DFT results

r2SCAN predicts that neutral V_O (3-fold site) in BiO₆Ru₂Sc (R3) (supercell of 30 atoms) (remark: doubtful: the average over energy may be far from the value at the Fermi level itself, and can even change the other way) has a density of electronic states g(E) within roughly 0.4 eV on either side of the Fermi level of 0.677 states/eV per atom.
BEEF-vdW predicts that S₅Se₃VW₃ (P3m1) has a density of electronic states g(E) within roughly 0.4 eV on either side of the Fermi level of 0.158 states/eV per atom, a spin polarisation in the vicinity of the Fermi level of -30.89 % and a largest atomic spin magnetic moment of 0.890 μB.